DFT results

| Crystal | System | Theory | Remark | Result |
|---|---|---|---|---|
| TiCl4 on bare alpha-Al2O3(1-102) | molecular adsorption, coverage 0.82 nm⁻² | r²SCAN+rVV10 | - | surface preparation energy (distortion to the adsorption geometry) 2.20 eV; ΔE_def of the adsorbate 3.15 eV; interaction energy between the distorted adsorbate and distorted surface -8.36 eV; nonlocal dispersion contribution to the adsorption energy -0.58 eV; ZPE change on adsorption 0.05 eV; maximum harmonic frequency of the adsorbate 558 cm-1 |
| butanal adsorbed on TiN(111), with a full layer of O in the places of the next N, and H on one O in three | molecular adsorption, coverage 1.08 nm⁻² | r²SCAN+rVV10 | an idealized termination; at best metastable, as a reacted form is lower in r2SCAN+rVV10 | surface preparation energy (distortion to the adsorption geometry) 0.04 eV; ΔE_def of the adsorbate 0.04 eV; interaction energy between the distorted adsorbate and distorted surface -0.87 eV; nonlocal dispersion contribution to the adsorption energy -0.35 eV |
| RuCp2 adsorbed on β-Si3N4(0001) with 6.0 F and 6.0 NH per nm² | molecular adsorption, coverage 0.67 nm⁻² | r²SCAN+rVV10 | - | surface preparation energy (distortion to the adsorption geometry) 0.01 eV; ΔE_def of the adsorbate 0.03 eV; interaction energy between the distorted adsorbate and distorted surface -0.58 eV; nonlocal dispersion contribution to the adsorption energy -0.44 eV |
| HNMe2 adsorbed on W(110), with half a layer of O in threefold hollows (2×1) | molecular adsorption, coverage 0.88 nm⁻² | r²SCAN+rVV10 | - | surface preparation energy (distortion to the adsorption geometry) 0.32 eV; ΔE_def of the adsorbate 0.05 eV; interaction energy between the distorted adsorbate and distorted surface -1.76 eV; nonlocal dispersion contribution to the adsorption energy -0.40 eV |